First-principles data

Formula & Theory & Longitudinal acoustic velocity (vL) [km/s] & vT [km/s] & ΘD [K] & lab value \\
\hline
cubic Laves phase MgCu2 & r²SCAN+D3 & 5.27 & 2.69 & 374 & Debye temperature 336 K (C15, from elastic constants) \\